r2SCAN+rVV10 run on β-Si3N4(0001) with surface densities of 6.0 nm⁻² for NH2 and 6.0 nm⁻² for NH, band of the antisymmetric Mo-F stretch of F bonded to Mo (mixed with the motion of the slab's own bonds; wag of NH2 bonded to Si; one mode per cell) at the reacting site after the step N-H* + MoF6 → N-MoF5* + HF, 1.5 nm² cell (remark: such values missed their lab check in r2SCAN+rVV10; the product may have lower forms; less sure, as it couples to atoms that were held) finished: harmonic wavenumber = 609 cm-1
DFT-PBEsol run on clean Si(001)-2×1, band of the Sn-H stretch of SnH3 bonded to Si (the higher in wavenumber of 2 such; one mode per cell) at the reacting site after the step SnH4(g) → SnH3* + H* (at the two atoms of one dimer (bare Si and bare Si)), 2.4 nm² cell (remark: the product may have lower forms) finished: harmonic wavenumber = 1866 cm-1
r2SCAN+rVV10 run on α-cristobalite SiO2(101) with 4.9 NH2 per nm², gain peak (mostly the symmetric N-H stretch of NH2 bonded to Hf and Si) in the infrared difference spectrum (after less before, reacting groups only, field normal to the surface, 20 cm-1 line width) of the step N-H* + HfCl4 → N-HfCl3* + HCl, 1.6 nm² cell (remark: such values missed their lab check in r2SCAN+rVV10; one of several forms of this termination; the product may have lower forms) finished: harmonic wavenumber = 3372 cm-1
r2SCAN+rVV10 run on α-Al2O3(0001) (hydroxylated, bridging OH: 15.3 nm⁻²), band of the rock of CH3 bonded to N (the 3rd highest in wavenumber of 3 such; 2 modes per cell) at the reacting site after the step O-H* + SiMe2(NMe2)2 → O-SiMe2(NMe2)* + HNMe2, 1.4 nm² cell (remark: such values missed their lab check in r2SCAN+rVV10; the product may have lower forms) finished: harmonic wavenumber (intensity-weighted mean) = 1091 cm-1, harmonic wavenumber with D in place of H = 840 cm-1
rev-vdW-DF2 run on hydroxylated m-HfO2(-111) with 2.3 terminal OH, 2.3 bridging OH and 2.3 adsorbed H2O per nm², band of the O-H stretch of hydrogen-bonded OH2 bonded to Hf (3 modes per cell), 1.3 nm² cell (remark: such values missed their lab check in r2SCAN+rVV10) finished: harmonic wavenumber (intensity-weighted mean) = 2756 cm-1
RPBE at r2SCAN's lattice run on Cu2O in Pn-3m, N on O's site next to N on O's site, charge -1, D2d symmetry, local vibrational mode: the 2nd highest of 3, 2-fold degenerate (remark: its lab check passed, but had no case like this) finished: harmonic wavenumber = 702 cm-1
PBEsol at r2SCAN's lattice run on hexagonal La2O3 in P-3m1, interstitial H next to interstitial H, charge +2, at a 4-fold site of O, C1 but nearly Cs symmetry, local vibrational mode: the 3rd highest of 6, a bend or wag of H across its bond to O finished: harmonic wavenumber = 1180 cm-1
r2SCAN+rVV10 run on AlN(10-10), with one NH2 on each top Al and one H on each top N, loss peak (mostly the scissor of NH2 bonded to Al) in the infrared difference spectrum (after less before, reacting groups only, field normal to the surface, 20 cm-1 line width) of the step N-H* + MoO2Cl2 → N-MoO2Cl* + HCl, 0.9 nm² cell (remark: the product may have lower forms) finished: harmonic wavenumber = 1555 cm-1
DFT-r2SCAN run on 4H-carborundum, C_i–P_Si complex, 4H polytype, charge -1, C1 but nearly Cs symmetry, local vibrational mode: the 3rd highest of 3, in a phonon gap (remark: its lab check passed, but had no case like this) finished: harmonic wavenumber = 659 cm-1, harmonic wavenumber (¹³C in place of ¹²C at the defect's C) = 657 cm-1, harmonic wavenumber (¹³C in place of ¹²C at a C 1.83 Å from the defect's P) = 654 cm-1
HSE06 at r2SCAN's lattice run on HfZrO4 in Pc, La on Hf's site next to interstitial H, polar orthorhombic phase, Hf and Zr in alternate (001) planes, charge 0, C1 symmetry, local vibrational mode: the highest of 2, mainly a stretch of O-H finished: harmonic wavenumber = 3649 cm-1
ωB97X-D3(BJ) run on gaseous COBr2⁺, doublet, in loosely held pieces, cation of: carbonyl bromide finished: harmonic wavenumber (mode 1 of 6 in ascending order) = 54 cm-1, harmonic wavenumber (mode 2 of 6 in ascending order) = 76 cm-1, harmonic wavenumber (mode 3 of 6 in ascending order) = 407 cm-1, harmonic wavenumber (mode 4 of 6 in ascending order) = 450 cm-1, harmonic wavenumber (mode 5 of 6 in ascending order) = 625 cm-1, harmonic wavenumber (mode 6 of 6 in ascending order) = 2338 cm-1
DFT-PBEsol run on Ge(110) covered with hydrogen except at the reacting site, band of the bend of GeH bonded to three Ge (4 modes per cell) at the reacting site before the step H2S(g) → SH* + H* (at two bonded surface atoms (bare Ge and bare Ge)), 1.4 nm² cell finished: harmonic wavenumber (intensity-weighted mean) = 541 cm-1
rev-vdW-DF2 run on GaN(0001) with Ga on-top site coverages θ(OH) = 0.75 and θ(H2O) = 0.25, band of the Ga-O stretch of OH bonded to Ga (mixed with the torsion of OH bonded to Ga; motion of the slab's own bonds; 10 modes per cell), 1.0 nm² cell (remark: the slab has an unscreened polarization field) finished: harmonic wavenumber (intensity-weighted mean) = 574 cm-1